Computed values

a Si dangling bond (backed by one Ge, one O and one Si) near the interface of HfO2/SiO2 on Si0.5Ge0.5(001) strained to Si (0.4 Å into the Si0.5Ge0.5 from interface 4, the lower (001) face of Si0.5Ge0.5 against SiO2, total charge 0, reaction: Si-H + H2O → Si-OH + H2) was studied in r2SCAN (remark: one path at one site in one model; the products have a lower arrangement; not checked against measurements), where its final-state energy EFS measured from the neutral passivated site and gas-phase H2O at infinite separation equals -0.41 eV.
an As dangling bond backed by two Ga and one As, near the Al2O3/As-terminated GaAs(001) interface (1.6 Å into the GaAs from interface 2, the lower As-terminated (001) face of GaAs against Al2O3, total charge 0, reaction: As-H + H2O → As-OH + H2) was studied in RPBE (remark: one path at one site in one model; an end point may not be fully relaxed; not checked against measurements), where its final-state energy EFS measured from the neutral passivated site and gas-phase H2O at infinite separation equals 0.63 eV.